r²SCAN ΔSCF on r²SCAN+rVV10 geometries gives a Co atom (bonded to 7 C, and to Si of the surface) of intact adsorbed CoCp(CO)2 on dehydrated amorphous SiO$_2$ surface exposing strained silicon atoms and bearing 1.4 free OH groups per square nanometer (adsorbed at a surface density of 0.69 × 10¹⁴ per cm²) (remark: not checked against measurements; one small patch, and a learned potential made the glass; the surface is metastable, as it has a lower form; at best metastable, as a reacted form is lower; less sure for a transition metal in a compound) a shift in Co 2p3/2 binding energy relative to 7-fold C-coordinated Co in gaseous dicarbonyl(cyclopentadienyl)cobalt of 1.14 eV, an initial-state part of the Co 2p3/2 shift (relative to Co bonded to 7 C in gaseous CoCp(CO)2) of 2.11 eV and a final-state (screening) part of the Co 2p3/2 shift (relative to Co bonded to 7 C in gaseous CoCp(CO)2) of -0.97 eV.

DD-PBE0 on HSE06 geometries predicts that La on Hf's site next to a vacancy of O in HfO2 (space group Pca21) (charge 0, spin 1/2, on the O site with 3 Hf at a mean 2.10 Å, about C1 symmetry, nucleus: Hf with 6 O at 2.03 to 2.21 Å, 3.57 Å from the atom with the most spin) (remark: hardly checked against measurements for such a metal; the electron may be partly the host's own; the orbital term is left out, and may be large; the isotropic part lacks core polarization) has a ¹⁷⁷Hf Fermi contact hyperfine interaction of 72.4 MHz and a ¹⁷⁷Hf dipolar HFC A$_{dip}$ (A∥ = A$_{iso}$ + 2A_dip) of 9.67 MHz.